DFT results

We ran scalar-relativistic Hartree-Fock on an isolated neutral Ga–W atom pair (lowest-energy electronic solution found, head-on encounter, energy as E<sub>CM</sub>) (remark: not checked against measurements) and found that its minimum internuclear distance at a collision energy of 300 eV is 0.884 Å, its minimum internuclear distance at a collision energy of 1000 eV is 0.660 Å and its minimum internuclear distance at a collision energy of 3000 eV is 0.4852 Å. When an isolated pair of neutral Na and Ag atoms (lowest electronic state found, head-on collision, by centre-of-mass energy) is calculated with scalar-relativistic MP2 (remark: not checked against measurements), the minimum internuclear distance at a collision energy of 1 eV is 1.852 Å, the minimum internuclear distance at a collision energy of 3 eV is 1.711 Å, the minimum internuclear distance at a collision energy of 10 eV is 1.481 Å, the minimum internuclear distance at a collision energy of 30 eV is 1.245 Å, the minimum internuclear distance at a collision energy of 100 eV is 0.977 Å and the minimum internuclear distance at a collision energy of 300 eV is 0.728 Å. When an isolated neutral Zn–Re atom pair (lowest-energy electronic solution found, head-on encounter, energy as E<sub>CM</sub>) is calculated with scalar-relativistic LDA (remark: not checked against measurements), the minimum internuclear distance at a collision energy of 300 eV is 0.873 Å, the minimum internuclear distance at a collision energy of 1000 eV is 0.656 Å and the minimum internuclear distance at a collision energy of 3000 eV is 0.4821 Å. When an isolated neutral Ar–Rb atom pair (lowest-energy electronic solution found, head-on encounter, energy as E<sub>CM</sub>) is calculated with scalar-relativistic CCSD(T) (remark: not checked against measurements), the minimum internuclear distance at a collision energy of 1000 eV is 0.541 Å. We ran scalar-relativistic LDA on an isolated neutral Mg–Cl atom pair (lowest-energy electronic solution found, head-on encounter, energy as E<sub>CM</sub>) (remark: not checked against measurements) and found that its minimum internuclear distance at a collision energy of 1000 eV is 0.398 Å and its minimum internuclear distance at a collision energy of 3000 eV is 0.2413 Å. We ran scalar-relativistic MP2 on an isolated neutral Si–Cl atom pair (lowest-energy electronic solution found, head-on encounter, energy as E<sub>CM</sub>) (remark: not checked against measurements) and found that its minimum internuclear distance at a collision energy of 1000 eV is 0.4221 Å and its minimum internuclear distance at a collision energy of 3000 eV is 0.2563 Å. We ran scalar-relativistic PBE0 on an isolated neutral Ga–As atom pair (lowest-energy electronic solution found, head-on encounter, energy as E<sub>CM</sub>) (remark: not checked against measurements) and found that its minimum internuclear distance at a collision energy of 1 eV is 1.791 Å, its minimum internuclear distance at a collision energy of 3 eV is 1.681 Å, its minimum internuclear distance at a collision energy of 10 eV is 1.487 Å, its minimum internuclear distance at a collision energy of 30 eV is 1.263 Å, its minimum internuclear distance at a collision energy of 100 eV is 1.007 Å and its minimum internuclear distance at a collision energy of 300 eV is 0.799 Å. When an isolated neutral P–Y atom pair (lowest-energy electronic solution found, head-on encounter, energy as E<sub>CM</sub>) is calculated with scalar-relativistic MP2 (remark: not checked against measurements), the minimum internuclear distance at a collision energy of 1 eV is 1.826 Å, the minimum internuclear distance at a collision energy of 3 eV is 1.744 Å, the minimum internuclear distance at a collision energy of 10 eV is 1.554 Å, the minimum internuclear distance at a collision energy of 100 eV is 1.037 Å, the minimum internuclear distance at a collision energy of 300 eV is 0.770 Å and the minimum internuclear distance at a collision energy of 1000 eV is 0.524 Å. We ran scalar-relativistic ωB97M-V on an isolated neutral W–Ir atom pair (lowest-energy electronic solution found, head-on encounter, energy as E<sub>CM</sub>) (remark: not checked against measurements) and found that its minimum internuclear distance at a collision energy of 300 eV is 0.990 Å, its minimum internuclear distance at a collision energy of 1000 eV is 0.765 Å and its minimum internuclear distance at a collision energy of 3000 eV is 0.582 Å. We ran scalar-relativistic LDA on an isolated pair of neutral As and Se atoms (lowest electronic state found, head-on collision, by centre-of-mass energy) (remark: not checked against measurements) and found that its minimum internuclear distance at a collision energy of 1 eV is 1.658 Å, its minimum internuclear distance at a collision energy of 3 eV is 1.607 Å, its minimum internuclear distance at a collision energy of 10 eV is 1.484 Å, its minimum internuclear distance at a collision energy of 30 eV is 1.300 Å, its minimum internuclear distance at a collision energy of 100 eV is 1.043 Å and its minimum internuclear distance at a collision energy of 300 eV is 0.813 Å. We ran scalar-relativistic MP2 on an isolated neutral Ti–Rb atom pair (lowest-energy electronic solution found, head-on encounter, energy as E<sub>CM</sub>) (remark: not checked against measurements; less sure, as one determinant describes the pair poorly) and found that its minimum internuclear distance at a collision energy of 1 eV is 2.489 Å and its minimum internuclear distance at a collision energy of 3 eV is 2.036 Å. We ran scalar-relativistic Hartree-Fock on an isolated neutral B–Os atom pair (lowest-energy electronic solution found, head-on encounter, energy as E<sub>CM</sub>) (remark: not checked against measurements; lacks spin-orbit coupling, which matters here) and found that its minimum internuclear distance at a collision energy of 1 eV is 1.459 Å, its minimum internuclear distance at a collision energy of 3 eV is 1.390 Å, its minimum internuclear distance at a collision energy of 10 eV is 1.243 Å, its minimum internuclear distance at a collision energy of 30 eV is 1.058 Å, its minimum internuclear distance at a collision energy of 100 eV is 0.825 Å and its minimum internuclear distance at a collision energy of 300 eV is 0.618 Å.